Compound & Symmetry & System & Method & Computed band gap [eV] & lab value \\
\hline
monoclinic BrCuI2 & P21/m & - & GGA-PBEsol & 0.5 & - \\
orthorhombic ordered In0.6Al0.4As0.8Sb0.2 & Imm2 & (010) surface, 8.5 Å thick & HSE & 1.3 & - \\
orthorhombic Ge2La2Ni3PtSi2 & I212121 & - & GGA-PBEsol & 0.0 & - \\
tetragonal Ni2Y3Zn & P4/mmm & - & MS0 & 0.0 & - \\
hexagonal BrTl & P63/mmc & - & sX-LDA & 2.5 & BrTl (Pm-3m): band gap 2.8 eV \\
orthorhombic AlCl4Cs & Pnma & (100) surface, 11.6 Å thick & HSE & 6.7 & - \\
orthorhombic KNa2P & Pmmn & - & HSE & 0.9 & - \\
Ti4GeC2S & Amm2 & - & DFT-LDA & 0.0 & - \\
Nb2In5 & P4/mbm & (100) surface, 10.0 Å film & HSE12s+SOC & 0.0 & - \\
orthorhombic TaV5W6 & Immm & (001) surface, 6.5 Å thick & HSE & 0.0 & - \\
rhombohedral BaGa2Ni & R-3m & (11-20) surface, 8.3 Å thick & HSE & 0.0 & - \\
tetragonal CuFe2Hf3 & P4/mmm & (110) surface, 10.9 Å thick & HSE & 0.0 & - \\